Computed values

[RPBE on rescaled rev-vdW-DF2 geometries] Sc substituting for one Ti atom at a depth of 4.7 Å in Si-terminated C54 TiSi2(111), lattice parameters a < b < c (remark: the same calculation in rev-vdW-DF2 missed its lab check on pure metals; the clean surface is partly reconstructed): ΔE_sub (Sc from Sc(s), Ti to Ti(s)) = 0.72 eV
[RPBE//rev-vdW-DF2] SiH3Cl* → SiH2Cl* + H* on the Ni-terminated δ-Ni2Si(100) surface (b < a < c setting) with 13.4 Si/nm² preadsorbed, slab cell with a surface area of 1.05 nm² (remark: the surface itself rearranges; it binds differently on the clean surface): change in transition-state energy from the clean surface, with both energies relative to the gas = 1.86 eV
[HISS] P_Si associated with H near the HfO2/SiO2/Si0.75Ge0.25(001) interface, Si0.75Ge0.25 strained to Si, 7.3 Å into Si0.75Ge0.25 from interface 1 (top (001) face of Si0.75Ge0.25, in contact with SiO2) (remark: one site in one model; not checked against measurements): energy gain on capture of a free H atom (positive if bound) without change of the charge state +1 = 0.54 eV
[r2SCAN+rVV10] Hf(MeCp)2Me(OMe) adsorbed on bare W(110), non-dissociative adsorption, θ = 0.67 nm⁻² (remark: partly dissociated, with a bond stretched by over 18%): largest Δr(Hf–C) upon adsorption = 2.208 Å, largest Δr(Hf–O) upon adsorption = 0.114 Å, largest C-C bond length change upon adsorption = 0.101 Å
[r2SCAN+rVV10 with HSE06 band edges] rock-salt PbSe [Fm-3m], interstitial Cl, in the growth that favours it most, with chemical potentials relative to the elements of -1.52 eV for Cl (remark: a lower state may be missing; the guest may have taken a host atom's site; not checked against measurements): defect formation energy at the valence band maximum (q = +1) = 1.97 eV
[r2SCAN] wurtzite GaN [P6_3mc], Li-Sc pair (Li_Ga–Sc_Ga), charge -2, Cs symmetry, local vibrational mode: the 2nd highest of 9, mostly of atoms other than the defect's Li (remark: may lie within the host's longitudinal optical band): ν_harm(¹⁵N) − ν_harm(¹⁴N) for substitution of one N at a distance of 2.03 Å from the defect Li = -6.7 1/cm
[r2SCAN+rVV10] AlN(10-10), with one NH2 on each top Al and one H on each top N, N atom (in CH6AlN2; bonded to 2 H and N; accepting an H bond from N) of the adsorbed product of the step N-AlMe2* + N2H4 → N-AlMe(NHNH2)* + CH4 (earlier: AlMe3 monomer binds at N-H and loses Me as CH4), coverage 1.08 per nm² (remark: the product may have lower forms): d(N–H) = 1.02 Å, bond length d(N-N) = 1.45 Å, length of the hydrogen bond accepted from nitrogen, measured between H and the acceptor = 2.38 Å, height above the topmost non-hydrogen atom of the adsorbate-free surface = 2.3 Å
[RPBE//r2SCAN+rVV10] amorphous SiO2 slab with an areal density of 4.1 OH per nm², etch step (*O)SiF3 + HF(g) → *OH + SiF4(g) (HF breaking the last Si-O back bond; once the site has reacted with 2 HF), initial bond lengths at one Si site: Si–F 1.56, 1.57, 1.57 Å, Si–O 1.60 Å, cell area 1.45 nm² (remark: not checked against measurements; one patch of a glass that a learned potential made; one site of one small amorphous model; the surface is metastable, as it has a lower form): ΔE_ads before reaction (negative if bound) = -0.23 eV
[HSE06] rutile O2Sn, Ca atom occupying a Sn lattice site (Ca_Sn), lowest-energy configuration for each charge state (remark: not checked against measurements): lowest of the three principal elastic dipole components, charge -2, Fermi level pinned to the VBM (positive = lattice dilation) = 11.2 eV, intermediate principal value of the elastic dipole tensor (positive = expansive) for charge state -2, Fermi level at the VBM = 18.2 eV, maximum eigenvalue of the elastic dipole tensor P_ij for q = -2 and E_F = E_VBM (positive = expansive) = 19.8 eV
[DD-PBE0 on HSE06 geometries] zinc-blende GeSi, Co at an interstitial site (Co_i), an ordered alloy, charge +1, spin 1, about Td symmetry, nucleus: Co with 4 Si at 2.45 to 2.46 Å and 6 Ge at 2.80 to 2.81 Å, part of the defect and with the most spin: integrated spin magnetization in the atom's Voronoi volume = 1.646 electrons
[binary-encounter-Bethe (BEB) theory on G0W0 levels//ωB97X-D3(BJ)] gaseous TeO, name: tellurium monoxide (remark: not checked against measurements): E(σ_max) for electron-impact ionization = 68 eV
[r2SCAN] amorphous In-Zn oxide (In:Zn = 1:2), In atom (with a share of the trapped electrons; neighbours O at 2.06, 2.07, 2.23 and 2.27 Å; nearest metal In at 2.66 Å; 2.91 Å from the defect) at interstitial H (charge -1; as a hydroxyl; nearest metals Zn at 2.4 Å, Zn at 2.5 Å, In at 2.9 Å, Zn at 3.0 Å and In at 3.1 Å) (remark: a learned potential made the glass; it may ionize in a larger cell; metals trap two of the electrons, and in HSE06 such forms are almost never as stable as charge +1; includes a lasting rearrangement of the glass): increase in s-electron count within the atomic sphere relative to the same atom without the defect = 0.10
[HSE06 on r2SCAN geometries] am-InGaZnO4, Ga atom (bonded to 4 O and 1 H; to 4 O without the defect; 1.83 Å from the defect) at an O vacancy holding one H (charge -1; as H on metal; the missing O was bonded to 2 Ga and 1 Zn; nearest metals Ga at 1.4 Å, Zn at 1.9 Å, Ga at 2.3 Å, Ga at 3.0 Å and Zn at 3.4 Å) (remark: such values missed their lab check; a learned potential made the glass; it may ionize in a larger cell; metals trap two of the electrons, and in HSE06 such forms are almost never as stable as charge +1; the sign means little, as η is near 1): quadrupole interaction constant C_Q of the ⁷¹Ga nucleus = 12.7 MHz
[harmonic transition-state theory on optB88-vdW//rev-vdW-DF2] CH3NH* → CH3N* + H* on Si-terminated HfSi(210) (b < c < a) (remark: the same calculation in rev-vdW-DF2 missed its lab check on barriers): log10 of the rate constant of the forward reaction in s⁻¹ at 200 °C = 6.1, log10 of the rate constant of the forward reaction in s⁻¹ at 300 °C = 7.3, log10 of the rate constant of the forward reaction in s⁻¹ at 400 °C = 8.2, log10 k_b (s⁻¹ per site, unit coverages) at 300 °C = 0.3
[r2SCAN+rVV10] aluminum (100) surface, bare before adsorption, with 0.8 × 10¹⁴ I atoms/cm² adsorbed, 1.27 nm² slab cell (remark: this method missed its lab check on level shifts): surface work function = 4.45 eV, ΔWF vs. unmodified surface = 0.03 eV
[HSE06] nitrogen vacancy near the Si3N4/GaN(1-100) interface, 3-coordinated site (all Si) in amorphous Si3N4, 2.5 Å away from interface 2 (remark: one site in one model): total spin moment in charge state +2 = 1 μ_B, minimum silicon–silicon separation across the vacancy in the +2 charge state = 2.73 Å, Hirshfeld spin on the main spin-bearing atom, Si, q = +2 = 0.21 μ_B
[HSE06 ΔSCF on r2SCAN geometries] monoclinic O2Zr, Sr-H pair (Sr_Zr–H_i), charge -1, atom: Sr with 7 O at 2.29 to 2.46 Å, part of the defect (remark: such values missed their lab check, which had only other elements): Sr 3d core-level shift with respect to Sr_Zr in the -2 charge state = 0.34 eV
[RPBE] Mo [Im-3m], ordered alloy with Ga substituting for 1 of 16 Mo atoms, charge-neutral Mo15Ga cell with Pm-3m symmetry, uniaxial tensile loading along [100], all other stress components relaxed to zero: true tensile stress at 15% strain = 21.6 GPa
[HSE06] zincite (OZn), Li-vacancy pair (Li_Zn–Va_Zn), charge -1, spin 1, about C1 symmetry, nucleus: Zn with 4 O at 1.90 to 2.02 Å, 3.92 Å from the atom with the most spin: eQV_zz/h (⁶⁷Zn) = 21.1 MHz, η_Q = 0.85, integrated spin magnetization in the atom's Voronoi volume = 0.005 electrons, s-orbital spin population in the atom's PAW sphere = -0.004 electrons, integrated p spin density inside the atomic PAW sphere = -0.006 electrons, d-orbital spin population in the atom's PAW sphere = 0.015 electrons
[HSE06 on r2SCAN geometries] amorphous In-Zn-O with In:Zn = 5:1, O atom (bonded to 3 In; 3.11 Å from the defect) at an O vacancy holding two H (charge 0; as two H on metals; the missing O was bonded to 2 In and 1 Zn; nearest metals Zn at 1.9 Å, In at 2.2 Å, In at 2.4 Å, Zn at 3.2 Å and In at 3.4 Å) (remark: such values missed their lab check; a learned potential made the glass; the structure isn't a minimum in HSE06): C_Q (e²qQ/h) of ¹⁷O = 4.36 MHz
[RPBE//r2SCAN+rVV10] 4H-SiC(0001) surface with each topmost Si atom terminated by one H atom, etch step (*C)SiH3 + *Si-H → *C-*Si + SiH4(g), where the two that stay were already bonded before the step (SiH4 leaving, with a neighbour's H; once the site has reacted with 2 H2), A_cell = 0.98 nm² (remark: r2SCAN+rVV10 missed its lab check on desorption; may include the relief of strain in an etched pit; on the hexagonally stacked one of this polytype's two terraces): reaction energy (products separated) = 0.17 eV
[harmonic transition-state theory on RPBE//rev-vdW-DF2] the reaction ZrCp2Cl2* + Al(CH3)2* → ZrCp2Cl* + Al(CH3)2Cl* on Al-terminated D023-ZrAl3(110) (remark: only an estimate, as no saddle converged): log10(k_f/s⁻¹) at 200 °C, per site at unit coverages = 5.2, log10(k_f/s⁻¹) at 300 °C, per site at unit coverages = 6.4, log10(k_f/s⁻¹) at 400 °C, per site at unit coverages = 7.3, log10 k_b (s⁻¹ per site, unit coverages) at 300 °C = 4.9
[r2SCAN] an N dangling bond (backed by two Si and one Ga) with added H near the interface of Si3N4 on the polar faces of Al0.25Ga0.75N, 1.3 Å into the amorphous Si3N4 from interface 1, the metal face, (0001), of Al0.25Ga0.75N against Si3N4 (remark: one site in one model; a lower structure may be missing; not checked against measurements): energy gain on capture of a neutral H atom from vacuum (Fermi level at the centre of the Al0.25Ga0.75N gap, positive if exothermic) = 3.72 eV, binding energy relative to an isolated H atom with the Fermi level at the conduction band minimum of Al0.25Ga0.75N (positive = bound) = 2.27 eV
[r2SCAN] zinc-blende InP [F-43m], Mo on In's site, net spin 2 μB at charge +1 and 1 μB at charge 0 (remark: such energies were too low in their lab check): vertical emission energy for radiative capture of an electron by the defect in charge state +1 = 0.05 eV, vertical absorption energy for exciting an electron from the defect at charge 0 to the conduction band = 0.23 eV, vertical PL energy, valence band hole captured by the defect at q = 0 = 0.80 eV, Franck-Condon photoionization energy for hole release from charge +1 = 0.97 eV